Calculated properties

crystal; space group; system; theory; remark; result
ScPt2Si2; P4/nmm; (100) face, 11.6 Å thick film; MS0; -; electronic DOS in a window of about ±0.2 eV centered on the Fermi energy 0.460 states/eV per atom
TiAlN2; R-3m; (11-20) surface, 8.7 Å film; DFT-r2SCAN; -; electronic DOS in a window of about ±0.2 eV centered on the Fermi energy 0.424 states/eV per atom
NiCuAl2; Fm-3m; -; OFR2; -; "electronic DOS in a window of about ±0.2 eV centered on the Fermi energy 0.230 states/eV per atom; Fermi velocity averaged over the Fermi surface 10.13 10⁵ m/s"
Au5Cu3; P4/mmm; (110) surface, 4.0 Å film; DFT-PBEsol; -; electronic DOS in a window of about ±0.2 eV centered on the Fermi energy 0.324 states/eV per atom
Np2Ni2In; P4/mbm; (100) face, 7.0 Å thick film; HSEsol; not the ground state; "electronic DOS in a window of about ±0.2 eV centered on the Fermi energy 0.497 states/eV per atom; spin polarisation near the Fermi level -2.09 %; largest local magnetic moment (spin contribution) 3.665 Bohr magnetons"
Ti2AlC; R3m; -; DFT-r2SCAN; -; "electronic DOS in a window of about ±0.2 eV centered on the Fermi energy 0.338 states/eV per atom; Fermi velocity averaged over the Fermi surface 4.337 10⁵ m/s"
ScTa2Ru; Immm; (100) face, 9.5 Å thick film; DFT-r2SCAN; -; electronic DOS in a window of about ±0.2 eV centered on the Fermi energy 1.002 states/eV per atom
Ag3Al5; Cm; (010) face, 4.4 Å thick film; DFT-PBEsol; -; electronic DOS in a window of about ±0.2 eV centered on the Fermi energy 0.350 states/eV per atom